Simulation summary

Crystal, Symmetry, Theory, Result
CrF₆Hg₃O₂, R3̄m, r2SCAN+U+rVV10, computed smallest direct gap 0.07 eV
NiS₂Se₃Ta₂, Cmcm, r2SCAN+rVV10, computed E_g 0.00 eV
F₂GeO, Cmc2₁, r2SCAN+rVV10, E_f -2.28 eV/atom
LiO₆Si₂Ti clinopyroxene, C2/c, r2SCAN+U, volume 10.7 Å³ per atom
BaBi₂O₄, C2/m, r2SCAN meta-GGA, volume 20.9 Å³ per atom
Br₂Cr₂O, Fddd, r2SCAN+rVV10, maximal altermagnetic spin-splitting energy 0.25 eV; average AM spin splitting 0.034 eV; energy gain of the most stable altermagnetic configuration over the lowest non-altermagnetic one 62.3 meV per magnetic atom
AsCd₂Cl₂, P2₁/c, r2SCAN+rVV10, E_f -0.91 eV/atom
CsCuHfS3, Cmcm, r2SCAN meta-GGA, energy required to release solid S 1.64 eV/atom; mass of sulfur liberated in step 1 relative to initial sample mass 3.9 %